Calculated properties

DFT (r2SCAN) gives cubic SrCaNH [F-43m, cubic] a net spin moment of 0.00 μ_B/atom.